Computed values

Task: estimate the PBE0-D3(BJ)//ωB97X-D3(BJ) result for the product complex of the gas-phase ligand exchange GaF3 + GeH4 → GaHF2 + GeH3F (singlet) (remark: not checked against measurements).
Answer: ΔH(298 K) relative to separated reactants -69.2 kJ mol⁻¹

Q: What does r²SCAN+rVV10 give for the band of the bend of NH bonded to two Si (mixed with the torsion of OH bonded to Si; the lower in wavenumber of 2 such; one mode per cell) at the reacting site before the step O-H* + SiMe3(NMe2) → O-SiMe3* + HNMe2 on β-Si3N4(0001) with 6.0 OH and 6.0 NH per nm² (1.5 nm² cell) (remark: not checked against measurements)?
A: The infrared intensity per cell for polarization perpendicular to the surface is 4.9 km/mol.

Q: What does PBEsol ΔSCF on r²SCAN+rVV10 geometries give for a C atom (in C4H13N2OZr; bonded to 3 H and N; C-N 1.45 Å) of the adsorbed product of the step O-Zr(NMe2)3* + H2O → O-Zr(NMe2)2(OH)* + HNMe2 (earlier: Zr(NMe2)4 binds at O-H and loses NMe2 as HNMe2) on α-cristobalite SiO2(101) slab with single (Q3) silanols at a coverage of 4.9 nm⁻² (surface coverage 0.61 nm⁻²) (remark: not checked against measurements; the product may have lower forms)?
A: The C 1s BE shift relative to the average over 8 C atoms with 3 H and one N neighbor in free Zr(NMe2)4 molecules is 0.75 eV.

Task: estimate the HSE06 result for Nb on Mo's site beside C on S's site in free-standing monolayer 2H-MoS2 (remark: such values missed their lab check).
Answer: E(0/-1) - E_VBM 0.91 eV, E_CBM - E(0/-1) 1.31 eV, CTL (0/-1) w.r.t. vacuum -5.46 eV, E(-1/-2) - E_VBM 2.53 eV, E_CBM - E(-1/-2) -0.31 eV and CTL (-1/-2) w.r.t. vacuum -3.84 eV

Q: What does HSE06 give for a N_O-F_O pair in zircon (ZrSiO4) (lowest-energy configuration for each charge state) (remark: not checked against measurements)?
A: The formation energy relative to the unstrained crystal at -1.5% hydrostatic volume strain, defect charge 0 is 68 meV, the formation energy relative to the unstrained crystal at +1.5% hydrostatic volume strain, defect charge 0 is -69 meV, the strain-induced shift in formation energy under -2% in-plane biaxial strain on (001), charge state q = 0 is 101 meV, the strain-induced shift in formation energy under +2% in-plane biaxial strain on (001), charge state q = 0 is -102 meV, the formation enthalpy change of the defect in charge state 0 with uniaxial loading along [100] to -1% strain, preferred orientation is -1 meV and the formation enthalpy change of the defect in charge state 0 with uniaxial loading along [100] to +1% strain, preferred orientation is -50 meV.

Q: What does HISS give for a Pt_Zr center in baddeleyite (ZrO2) (spin magnetic moments of 0 and 1 μB in charge states 0 and -1, respectively) (remark: one charge is never the lowest (negative U); this method missed its lab check)?
A: The E(0/-1) - E_VBM is 3.83 eV and the E_CBM - E(0/-1) is 2.31 eV.

Task: estimate the harmonic transition-state theory on RPBE//rev-vdW-DF2 result for the reaction Ir(EtCp)(cod)* → Ir(EtCp)* + cod* on Ir(111) precovered with 1.2 (EtCp) per nm² (1.61 nm² cell, cod: 1,5-cyclooctadiene) (remark: a lower path, on which other bonds change too, may exist; DFT didn't follow the whole path; may be too fast, as any rise to the separated fragments isn't counted; the reactant is unbound in this method, so this means little).
Answer: log10 of the forward rate coefficient in s⁻¹ at 200 °C -12.0, log10 of the forward rate coefficient in s⁻¹ at 300 °C -7.6 and log10 of the forward rate coefficient in s⁻¹ at 400 °C -4.6

Task: estimate the RPBE result for an O vacancy near the interface of amorphous HfO2 on amorphous SiO2 (model 2) (0.3 Å into the amorphous HfO2 from interface 1, total charge 0, reaction: the O vacancy + H2 → 2 H on its cations) (remark: one path at one site in one model; the H2 is bound to the site; may include a change elsewhere in the stack; the start was held apart, and is no minimum; not checked against measurements).
Answer: reaction energy -1.00 eV

Task: estimate the GGA-PBEsol result for Zr randomly substituted for Ti in orthorhombic TiSi2 (No. 70) (24.8 defects per 100 lattice sites, i.e. 74% of the Ti sublattice).
Answer: g(EF), electronic density of states per atom at the Fermi level 0.36 states/(eV atom)

Task: estimate the r²SCAN result for a Mo_i center in GaN (charge +4, atom: Mo with 5 N at 1.75 to 2.26 Å and 5 Ga at 2.44 to 2.63 Å, part of the defect).
Answer: ground-state q_Bader(Mo) 1.59 e

Q: What does r²SCAN give for a Sn_Hf-Mg_Hf pair in m-HfO2 (lowest-energy configuration for each charge state) (remark: its two charges lie on unlike sites or axes; not checked against measurements)?
A: The E(0/-2) - E_VBM is 0.58 eV, the pressure coefficient of the (0/-2) transition level relative to the valence band maximum is 10 meV/GPa and the d[EC − ε(0/-2)]/dP is -5 meV/GPa.

Task: estimate the ωB97M-V//ωB97X-D3(BJ) result for gaseous Rh(SiClF2)Cl2.
Answer: singlet–triplet energy difference (singlet minus triplet) 0.8 kJ mol⁻¹

Task: estimate the transition-state theory on rev-vdW-DF2 with r²SCAN+rVV10's prefactor result for an isolated Zn adatom on the bare NiAl(110) surface (remark: the same calculation in r2SCAN+rVV10 missed its lab check on barriers).
Answer: single-path hopping rate in the most favorable direction at 25 °C 2e+08 s⁻¹, single-path hopping rate in the most favorable direction at 100 °C 1.6e+09 s⁻¹, single-path hopping rate in the most favorable direction at 250 °C 1.6e+10 s⁻¹ and single-path hopping rate in the most favorable direction at 400 °C 6e+10 s⁻¹

Q: What does HSE06 give for interstitial Ru in zinc-blende AlAs (F-43m) (in the lowest form on its migration path) (remark: not checked against measurements)?
A: The principal value of the isotropic elastic dipole tensor, P, for q = 0 (positive = expansive) is 2.6 eV.

Q: What does RPBE on rescaled rev-vdW-DF2 geometries give for one Pd atom filling a single Zr vacancy 4.3 Å beneath the Si-terminated (021) facet of ZrSi2 (cell axes ordered c < a < b) (remark: the same calculation in rev-vdW-DF2 missed its lab check on pure metals)?
A: The substitutional energy of Pd at the Zr site (μ_Pd and μ_Zr from the pure solids) is 2.92 eV and the E_seg (vs. equivalent site 4.6 Å deep, negative when this site is preferred) is 0.15 eV.

Q: What does LAK on r²SCAN geometries give for a Ga atom (bonded to 4 O; 3.12 Å from the defect) at an O vacancy (charge +2; the missing O was bonded to 1 Ga and 3 Zn; nearest metals Zn at 2.1 Å, Ga at 2.3 Å, Zn at 2.5 Å, Zn at 2.7 Å and Zn at 2.9 Å) in amorphous Ga-Zn-O with Ga:Zn = 1:2 (remark: such values missed their lab check; a learned potential made the glass; includes a lasting rearrangement of the glass)?
A: The ⁷¹Ga quadrupole coupling constant (C_Q) is 15.1 MHz.

Q: What does r²SCAN give for a Zn atom (bonded to 4 O; 2.61 Å from the defect) at interstitial H (charge -1; as H on metal; nearest metals Zn at 1.7 Å, Zn at 1.7 Å, Zn at 2.6 Å, In at 2.6 Å and In at 3.3 Å) in amorphous In-Zn oxide (In:Zn = 1:5) (remark: not checked against measurements; a learned potential made the glass; usually not the lowest form at this charge; without the cell's charged background, about 0.2 eV higher per unit of positive charge; with the core hole its sign may differ)?
A: The initial-state Zn 1s core-level binding energy shift relative to the Zn average in the defect-free film is 0.12 eV and the Zn 1s binding energy shift without final-state effects, relative to the same atom in the absence of the defect is 0.08 eV.

Q: What does r²SCAN on HSE06 geometries give for N on P's site next to a vacancy of In in zinc-blende InP (F-43m) (charge -2, spin 1/2, about Cs symmetry, nucleus: P with 4 In at 2.56 to 2.58 Å, 4.04 Å from the atom with the most spin) (remark: the isotropic part lacks core polarization)?
A: The isotropic hfcc a(³¹P) is 38.8 MHz and the dipolar ³¹P hyperfine coupling T (A∥ = A_iso + 2T) is 15.5 MHz.

Q: What does RPBE at r²SCAN's lattice give for a Si_Ga-In_Ga pair in β-Ga2O3 (charge +1, at a 6-fold site of Ga and a 4-fold site of Ga, C1 symmetry, local vibrational mode: the 2nd highest of 4) (remark: its lab check passed, but had no case like this)?
A: The harmonic frequency ω is 892 cm⁻¹.

Task: estimate the PBEsol on rescaled r²SCAN geometries result for a free-standing 0.66 nm thick (101) film of Ru2Al3 (I4/mmm) (11 atomic layers, both faces Al-terminated and cut 0.58 Å above the next Al layer) (remark: this method missed its lab check on elements' work functions).
Answer: work function Φ 3.94 eV

Q: What does ωB97M-V//ωB97X-D3(BJ) give for the gas-phase ligand exchange HfH2(CH3O)2 + AlH3 → HfH3(CH3O) + AlH2(CH3O) (remark: not checked against measurements)?
A: The enthalpy change of the reaction at 298 K is 65.6 kJ mol⁻¹, the Gibbs free energy change for the reaction at 100 °C and 1 bar is 64.8 kJ mol⁻¹, the Gibbs free energy change for the reaction at 200 °C and 1 bar is 63.8 kJ mol⁻¹, the Gibbs free energy change for the reaction at 300 °C and 1 bar is 62.6 kJ mol⁻¹ and the Gibbs free energy change for the reaction at 400 °C and 1 bar is 61.4 kJ mol⁻¹.

Task: estimate the r²SCAN ΔSCF on r²SCAN+rVV10 geometries result for a C atom (bonded to 2 H and 2 C; one of 2 alike) of intact adsorbed BuNH2 on Ru(0001) surface with a monolayer of hydrogen adsorbed at fcc hollow sites (surface coverage 0.99 nm⁻²) (remark: not checked against measurements; the hole is probably overscreened in this small cell).
Answer: core-level C 1s binding-energy shift (relative to C bonded to 2 H and 2 C in gaseous BuNH2, a mean over 2 such atoms, after adding the adsorbate-free surface's work function) -0.66 eV and final-state (screening) part of the C 1s shift (relative to C bonded to 2 H and 2 C in gaseous BuNH2, a mean over 2 such atoms, after adding the adsorbate-free surface's work function) -1.74 eV

Task: estimate the r²SCAN+rVV10 result for the band of the Mo-F stretch of F bonded to Mo and W (mixed with the W-F stretch of F bonded to Mo and W; 2 modes per cell) at the reacting site after the step WF4* → WF3* + F* (earlier: WF6 dissociates at its bond to F, then the fragment gives F to the face) on adsorbate-free Mo(110) (1.1 nm² surface cell) (remark: the product may have lower forms).
Answer: average length of the stretching bonds 2.167 angstrom, longitudinal Cartesian force constant between the bonded atoms 4.9 eV/Å² and band composition (share of the assigned motion) 73 %

Task: estimate the PBE0-D3(BJ)//ωB97X-D3(BJ) result for the product complex of the gas-phase ligand exchange NiCl2 + AlH(CH3)2 → NiHCl + Al(CH3)2Cl (triplet) (remark: not checked against measurements).
Answer: ΔH(298 K) relative to separated reactants -176.8 kJ mol⁻¹